Computed values

At the r2SCAN with half a core hole level, the O atom (of those within 4 Å) whose 1s level changes most at an O vacancy (charge 0) in amorphous indium gallium oxide with an atomic In:Ga ratio of 2:1 (remark: such values missed their lab check; a learned potential made the glass; some sites may ionize in a larger cell; some sites aren't minima in HSE06; some sites include a lasting rearrangement of the glass) shows a site-averaged O K-edge onset shift ΔE_onset for O bonded to 3 In and 1 Ga (8 sites, relative to the same atom in the defect-free cell) of -0.46 eV, an O K-edge NEXAFS onset shift from the defect-free reference at the same atom, averaged over 3 sites with 4 In nearest neighbors of -0.35 eV, a site-averaged O K-edge onset shift ΔE_onset for O bonded to 1 In and 2 Ga (5 sites, relative to the same atom in the defect-free cell) of 0.07 eV, an O K-edge XAS center-of-mass shift vs. the same atom with no defect (avg. of 29 sites) of -0.17 eV, a ΔE_centroid (O K-edge XAS, same atom with defect minus without, min over 29 sites) of -0.49 eV and a first-moment (centroid) shift ΔE of the O K-edge absorption versus the same atom in the defect-free host, highest of 29 sites of 0.24 eV.
According to LAK with a full core hole on r2SCAN geometries, an O atom (neighbours Ga at 1.87 Å (which has 4 O), Zn at 1.91 Å (3 O), Zn at 2.07 Å (4 O), Zn at 2.10 Å (4 O); 2.84 Å from the defect) at an O vacancy (charge +2; the missing O was bonded to 4 Zn; nearest metals Zn at 1.9 Å, Zn at 2.4 Å, Zn at 2.7 Å, Zn at 2.8 Å and Ga at 3.1 Å) in amorphous gallium zinc oxide with an atomic Ga:Zn ratio of 1:5 (remark: such values missed their lab check; a learned potential made the glass; includes a lasting rearrangement of the glass) has an O K-edge absorption onset shift relative to the same atom without the defect of -0.29 eV and an O K-edge NEXAFS centroid shift referenced to the same atom without the defect of 0.25 eV.
At the r2SCAN with a full core hole level, an O atom (neighbours Ga at 1.84 Å (which has 4 O), In at 2.03 Å (4 O), In at 2.23 Å (4 O); 3.54 Å from the defect) at an O vacancy (charge 0; the missing O was bonded to 1 In and 2 Ga; nearest metals In at 1.6 Å, Ga at 1.7 Å, Ga at 2.4 Å, Ga at 3.2 Å and Ga at 3.7 Å) in amorphous In-Ga oxide (In:Ga = 1:2) (remark: such values missed their lab check; a learned potential made the glass) shows an O K-edge absorption onset shift relative to the same atom without the defect of -0.74 eV and an O K-edge NEXAFS centroid shift referenced to the same atom without the defect of -0.04 eV.
According to r2SCAN with a full core hole, an O atom (neighbours Zn at 1.96 Å (which has 4 O), Zn at 1.97 Å (4 O), Zn at 2.08 Å (4 O), Zn at 2.18 Å (3 O); 2.72 Å from the defect) at an O vacancy (charge 0; the missing O was bonded to 4 Zn; nearest metals Zn at 1.4 Å, Zn at 1.7 Å, Zn at 2.1 Å, Zn at 2.5 Å and Zn at 3.6 Å) in amorphous indium zinc oxide with an atomic In:Zn ratio of 1:5 (remark: such values missed their lab check; a learned potential made the glass) has an O K-edge absorption onset shift relative to the same atom without the defect of 0.03 eV and an O K-edge NEXAFS centroid shift referenced to the same atom without the defect of -0.25 eV.
According to r2SCAN with half a core hole, an O atom (of a hydroxyl; neighbours In at 2.18 Å (which has 5 O), In at 2.26 Å (6 O), In at 2.26 Å (6 O); H at 1.032 Å; 1.03 Å from the defect) at interstitial H (charge +1; as a hydroxyl; nearest metals In at 2.4 Å, Zn at 2.5 Å, In at 2.6 Å, In at 2.7 Å and In at 3.0 Å) in non-crystalline In–Ga–Zn oxide with [In]:[Ga]:[Zn] = 5:1:6 (remark: such values missed their lab check; a learned potential made the glass) has an O K-edge absorption onset shift relative to the same atom without the defect of 1.35 eV and an O K-edge NEXAFS centroid shift referenced to the same atom without the defect of 1.48 eV.
According to r2SCAN with half a core hole, an O atom (neighbours In at 2.04 Å (which has 5 O), In at 2.06 Å (6 O), In at 2.10 Å (5 O); 2.69 Å from the defect) at an O vacancy (charge 0; the missing O was bonded to 3 In and 1 Ga; nearest metals In at 1.7 Å, Ga at 1.8 Å, In at 2.2 Å, In at 2.6 Å and Ga at 3.0 Å) in amorphous indium gallium oxide with an atomic In:Ga ratio of 1:1 (remark: such values missed their lab check; a learned potential made the glass) has an O K-edge absorption onset shift relative to the same atom without the defect of -0.39 eV and an O K-edge NEXAFS centroid shift referenced to the same atom without the defect of 0.06 eV.
At the r2SCAN with half a core hole level, an O atom (of a hydroxyl; neighbours Zn at 2.03 Å (which has 4 O), In at 2.23 Å (5 O), In at 2.24 Å (6 O); H at 0.969 Å; 0.97 Å from the defect) at interstitial H (charge +1; as a hydroxyl; nearest metals Zn at 2.3 Å, In at 2.4 Å, In at 2.6 Å, In at 2.7 Å and In at 3.5 Å) in non-crystalline In–Ga–Zn oxide with [In]:[Ga]:[Zn] = 3:2:1 (remark: such values missed their lab check; a learned potential made the glass) shows an O K-edge absorption onset shift relative to the same atom without the defect of 2.38 eV and an O K-edge NEXAFS centroid shift referenced to the same atom without the defect of 1.32 eV.
According to LAK with a full core hole on r2SCAN geometries, an O atom (of a hydroxyl; neighbours In at 2.14 Å (which has 5 O), In at 2.22 Å (6 O), In at 2.33 Å (5 O); H at 1.001 Å; 1.0 Å from the defect) at interstitial H (charge +1; as a hydroxyl; nearest metals In at 2.5 Å, In at 2.6 Å, In at 2.7 Å, In at 2.9 Å and In at 3.0 Å) in amorphous indium zinc oxide with an atomic In:Zn ratio of 5:1 (remark: such values missed their lab check; a learned potential made the glass) has an O K-edge absorption onset shift relative to the same atom without the defect of 2.16 eV and an O K-edge NEXAFS centroid shift referenced to the same atom without the defect of 1.19 eV.
According to r2SCAN with half a core hole, the O atom (of those within 4 Å) whose 1s level changes most at an O vacancy (charge +2) in non-crystalline In–Ga–Zn oxide with [In]:[Ga]:[Zn] = 2:1:2 (remark: such values missed their lab check; a learned potential made the glass; some sites include a lasting rearrangement of the glass) has a site-averaged O K-edge onset shift ΔE_onset for O bonded to 2 In and 2 Zn (3 sites, relative to the same atom in the defect-free cell) of -0.40 eV, a site-averaged O K-edge onset shift ΔE_onset for O bonded to 3 In and 1 Zn (3 sites, relative to the same atom in the defect-free cell) of 0.09 eV, an average defect-induced shift in the absorption onset of the O K edge, same atom with and without the defect, for the 4 absorbing sites bonded to 1 In, 1 Ga and 1 Zn of -0.22 eV, an O K-edge XAS center-of-mass shift vs. the same atom with no defect (avg. of 31 sites) of -0.09 eV, a ΔE_centroid (O K-edge XAS, same atom with defect minus without, min over 31 sites) of -0.76 eV and a first-moment (centroid) shift ΔE of the O K-edge absorption versus the same atom in the defect-free host, highest of 31 sites of 0.56 eV.
According to r2SCAN with a full core hole, an O atom (of a hydroxyl; neighbours Zn at 1.96 Å (which has 4 O), Zn at 2.00 Å (5 O), In at 2.29 Å (6 O); H at 1.020 Å; 1.02 Å from the defect) at interstitial H (charge +1; as a hydroxyl; nearest metals Zn at 2.4 Å, Zn at 2.4 Å, Zn at 2.5 Å, In at 2.7 Å and Zn at 2.8 Å) in non-crystalline In–Ga–Zn oxide with [In]:[Ga]:[Zn] = 1:1:2 (remark: such values missed their lab check; a learned potential made the glass; includes a lasting rearrangement of the glass) has an O K-edge absorption onset shift relative to the same atom without the defect of 1.41 eV and an O K-edge NEXAFS centroid shift referenced to the same atom without the defect of 1.07 eV.
At the r2SCAN with half a core hole level, an O atom (neighbours Zn at 2.00 Å (which has 3 O), Zn at 2.02 Å (4 O), In at 2.11 Å (4 O), In at 2.31 Å (6 O); 2.66 Å from the defect) at an O vacancy (charge 0; the missing O was bonded to 2 In and 2 Zn; nearest metals In at 1.8 Å, Zn at 1.8 Å, Zn at 2.5 Å, In at 2.7 Å and Zn at 3.1 Å) in amorphous In-Zn oxide (In:Zn = 1:2) (remark: such values missed their lab check; a learned potential made the glass) shows an O K-edge absorption onset shift relative to the same atom without the defect of -0.46 eV and an O K-edge NEXAFS centroid shift referenced to the same atom without the defect of -0.33 eV.
At the LAK with a full core hole on r2SCAN geometries level, an O atom (neighbours Ga at 1.87 Å (which has 4 O), Ga at 1.90 Å (4 O), Ga at 1.91 Å (4 O); 2.51 Å from the defect) at an O vacancy (charge 0; the missing O was bonded to 2 Ga and 1 Zn; nearest metals Ga at 1.6 Å, Zn at 1.8 Å, Ga at 2.3 Å, Ga at 2.5 Å and Zn at 3.4 Å) in amorphous gallium zinc oxide with an atomic Ga:Zn ratio of 2:1 (remark: such values missed their lab check; a learned potential made the glass) shows an O K-edge absorption onset shift relative to the same atom without the defect of 0.30 eV and an O K-edge NEXAFS centroid shift referenced to the same atom without the defect of -0.31 eV.
According to r2SCAN with a full core hole, an O atom (neighbours Ga at 1.88 Å (which has 5 O), Zn at 2.02 Å (5 O), In at 2.21 Å (6 O), In at 2.38 Å (4 O); 3.44 Å from the defect) at an O vacancy (charge 0; the missing O was bonded to 1 In, 1 Ga and 2 Zn; nearest metals Zn at 1.7 Å, In at 1.7 Å, Ga at 2.0 Å, Zn at 2.4 Å and Zn at 3.5 Å) in non-crystalline In–Ga–Zn oxide with [In]:[Ga]:[Zn] = 2:1:3 (remark: such values missed their lab check; a learned potential made the glass; it may ionize in a larger cell; includes a lasting rearrangement of the glass) has an O K-edge absorption onset shift relative to the same atom without the defect of -0.49 eV and an O K-edge NEXAFS centroid shift referenced to the same atom without the defect of -0.07 eV.
According to r2SCAN with half a core hole, an O atom (of a hydroxyl; neighbours Ga at 1.92 Å (which has 6 O), Zn at 2.03 Å (5 O), In at 2.59 Å (6 O); H at 0.984 Å; 0.98 Å from the defect) at interstitial H (charge +1; as a hydroxyl; nearest metals Ga at 2.4 Å, Zn at 2.4 Å, Zn at 2.7 Å, In at 3.0 Å and In at 3.2 Å) in amorphous In-Ga-Zn oxide (In:Ga:Zn = 3:1:1) (remark: such values missed their lab check; a learned potential made the glass) has an O K-edge absorption onset shift relative to the same atom without the defect of 2.10 eV and an O K-edge NEXAFS centroid shift referenced to the same atom without the defect of 1.37 eV.
According to r2SCAN with half a core hole, an O atom (neighbours Ga at 1.82 Å (which has 4 O), In at 2.08 Å (5 O), In at 2.11 Å (4 O); 2.57 Å from the defect) at an O vacancy (charge 0; the missing O was bonded to 2 In and 1 Ga; nearest metals In at 1.3 Å, In at 1.9 Å, Ga at 2.6 Å, Zn at 3.1 Å and In at 3.9 Å) in non-crystalline In–Ga–Zn oxide with [In]:[Ga]:[Zn] = 4:1:1 (remark: such values missed their lab check; a learned potential made the glass) has an O K-edge absorption onset shift relative to the same atom without the defect of -0.16 eV and an O K-edge NEXAFS centroid shift referenced to the same atom without the defect of -0.33 eV.
At the r2SCAN with half a core hole level, an O atom (of a hydroxyl; neighbours In at 2.18 Å (which has 6 O), In at 2.25 Å (6 O); H at 0.967 Å; 0.97 Å from the defect) at interstitial H (charge +1; as a hydroxyl; nearest metals In at 2.7 Å, In at 2.8 Å, In at 3.0 Å, Ga at 3.2 Å and Ga at 3.3 Å) in low-density amorphous InGaZnO4 (5.53 g/cm³) (remark: such values missed their lab check; a learned potential made the glass; includes a lasting rearrangement of the glass) shows an O K-edge absorption onset shift relative to the same atom without the defect of 1.75 eV and an O K-edge NEXAFS centroid shift referenced to the same atom without the defect of 1.13 eV.